First-principles data

r²SCAN predicts that Ca₂ZrTiN₄ (space group P2/m, No. 10) has a hole mass (at 8° from a) of 0.32 m_e, a hole mass (along b) of 0.45 m_e and a hole mass (at 8° from the normal to the ab plane) of 0.95 m_e.

r2SCAN+rVV10 predicts that HgICl₂ (space group P1̄, No. 2) has a hole mass (along a) of 0.035 m_e, a hole mass (at 20° from [01−1]) of 17 m_e and a hole mass (at 10° from [011]) of 22 m_e.

r²SCAN predicts that NaAlP (space group C2/m, No. 12) has a hole mass (at 9° from [10−1]) of 0.43 m_e, a hole mass (along b) of 1.2 m_e and a hole mass (at 9° from [101]) of 1.4 m_e.

r2SCAN+rVV10 gives C13H8O3S (space group C2/c) a hole mass (along b) of 5.5 m_e, a hole mass (at 5° from the normal to the bc plane) of 6.7 m_e and a hole mass (at 5° from c) of 41 m_e.